Computed values

GaAl2N3 [Cmc21] by AFQMC on the volume (with the RPA's size correction) → volume by AFQMC 10.82 Å³ per atom, correction by AFQMC to the volume 0.9 %, bulk modulus by AFQMC 203.7 GPa
MgB2O4 [I-4] by AFQMC on the volume (with the RPA's size correction) → volume by AFQMC 8.25 Å³ per atom, correction by AFQMC to the volume -0.2 %, bulk modulus by AFQMC 181.8 GPa
NaAsF$_6$ [#225] by AFQMC on the volume (with the RPA's size correction) → volume by AFQMC 15.77 Å³ per atom, correction by AFQMC to the volume -1.8 %